Formula, Symmetry, experimental value, Functional, Heat of formation [eV/atom]
CsLaRh₄As₄, P4/mmm, -, r²SCAN, -0.85
Zn₂NiFe₃O₈, C2/m, -, r2SCANh, -1.66
AcCuBi2, I4/mmm, -, r2SCAN+rVV10, -0.62
Ga2Al4As6H, P1, -, r2SCAN+rVV10, -0.36
MgCd₇Te₈, F4̄3m, -, r2SCAN+rVV10, -0.58
TiSi₉C₁₀, P4̄m2, -, r2SCAN+rVV10, -0.28
RbSnGeSiP₃, Pnma, -, r2SCAN+rVV10, -0.34
Ti₃PtCuAl₁₀, P4/mmm, -, r²SCAN, -0.50
CsTb₃Ni₈As₈, P4/mmm, -, r²SCAN, -0.74
MgMn₂Rh₄Hg₂H, I4/mmm, -, r²SCAN, -0.27
BiBO₃, P2₁/c, -, r²SCAN, -1.99
MnTaN2, Cmcm, -, r2SCAN+rVV10, -0.98
Os₃IrSi₄, R3, -, r²SCAN, -0.37
CaHfTeO₆, P312, -, r2SCAN+rVV10, -2.60
Cs₃RbH₂, R3̄m, -, r2SCAN+rVV10, -0.14
LaAl2As3, Cmc21, -, r²SCAN, -0.85
MgMoO₄, R3̄, "MgMoO4 (monoclinic, C2/m): formation enthalpy = -1400.4 kJ/mol (298 K)", r2SCAN+rVV10, -2.43
BiSbO3, Pna21, -, r²SCAN, -1.36
MnAuHg, P4/nmm, -, r²SCAN, -0.11
K₂SeS₄, C2, -, r2SCAN+rVV10, -0.65
ScPd₆Sn, P4/mmm, -, r²SCAN, -0.68
Cu₈As₃Se, Pmma, -, r²SCAN, 0.00
SrNd₂Co₂Si₃O₁₂, I4₁/acd, -, r2SCAN+U, -3.02
Ca₁₅Mg(SeO₃)₁₆, P1, -, r2SCANh, -2.01
LiScSe2, R-3m, -, r²SCAN, -1.83
Zn4Ti3Ge3O16, P-1, -, r²SCAN, -2.24
Li₄(BH₄)(NH₂)₃, I2₁3, -, r²SCAN, -0.51
Ni₅B₄, P2₁/m, -, revTPSS, -0.33
TmV₁₇B₃₆, P6/mmm, -, PBEsol, -0.78
Ba₃SnO, Imma, -, r2SCAN+rVV10, -1.68
Y₂WO₆, P321, Y2WO6 (P2/c): formation enthalpy = -2929 kJ/mol, r²SCAN, -3.29
TiRu₂OsAl₂, P3̄m1, -, SCAN, -0.84